DFT results

| Formula | System | Method | Remark | Result |
|---|---|---|---|---|
| otherwise H-saturated Si(110) surface | band of the Si-H stretch of SiH bonded to three Si (2 modes per cell) at the reacting site after the step Cl* + H* → HCl(g) (at two bonded surface atoms (Si-Cl and Ge-H)), slab model with a cell area of 1.3 nm² | rev-vdW-DF2 | the product may have lower forms | intensity-weighted centroid of the harmonic frequencies 2065 cm^-1 |
| OH-terminated amorphous SiO2 (4.1 OH nm⁻²) | band of the symmetric Si-O stretch of O bonded to C and Si (mixed with the skeletal bend at Si bonded to C and three O; one mode per cell) at the reacting site after the step O-H* + SiPh(OMe)3 → O-SiPh(OMe)2* + MeOH, slab model with a cell area of 1.5 nm² | r2SCAN+rVV10 | such values missed their lab check in r2SCAN+rVV10; one small patch, and a learned potential made the glass; the product may have lower forms | harmonic frequency ω 785 cm^-1 |